DFT results

r²SCAN run on CaCuO₃ (Pnma), (210) surface finished: surface energy = 0.98 J/m²